Calculated properties

rhombohedral BiInSe2Te (R3m) / PBEsol+D3 / second-order elastic constant C33: 64.68 GPa / second-order elastic constant C44: 20.68 GPa / VRH Poisson's ratio: 0.336
tetragonal Sr2HfSi2O8 (P4bm) / HSEsol / theoretical direct band gap: 5.196 eV
hexagonal LiCaP (P-62m) / PBEsol / Debye temperature Θ_D from the average sound velocity: 536.8 K
orthorhombic SrPbHfTiO6 (Pmmm) / PBEsol / electron effective mass: 0.70 m₀